Simulation summary

[hybrid DFT (HSE06)] ordered Sn0.5Si0.5O2 (space group #65): calculated electronic band gap = 4.0 eV
[rigid-ion Morse (force field)] ZrTiO4 (space group P21212), (010) surface, 12.8 Å film: surface formation energy = 1.9 J/m²
[AM05] ordered In0.5Ga0.5N (space group #156), P-on-N substitution (P_N) (site 2 of 6), 1/18 substitution (remark: doubtful: it includes the strain energy of another functional's geometry): ΔE_sub = 1.9 eV
[PBE0@PBE] monoclinic InGaO3 (space group C2/m), (100) surface, 19.1 Å film: electron affinity χ = 4.2 eV
[DFT-PBEsol] CuZnSe2 (space group R3m), (11-20) surface, 3.9 Å film: average nearest-neighbor distance ⟨dNN⟩ = 2.306 Å, film thickness (nucleus to nucleus) = 2.603 Å, closest atom–atom distance = 2.277 Å
[EAM (force field)] B33 NiZr(010), 19.7 Å thin film: surface formation energy = 2.0 J/m²
[DFT (r2SCAN)] ScGaN2 (space group P3m1): direction-averaged optical dielectric constant = 5.925
[DFT-PBE] ordered Al1.5Ga1.5As2Bi (space group #8), neutral Ga on the As site (Ga_As) (site 2 of 2), 48 atoms per supercell (remark: doubtful): net spin magnetization integrated over the cell = 0.185 Bohr magnetons, highest spin moment of any atom = 0.016 Bohr magnetons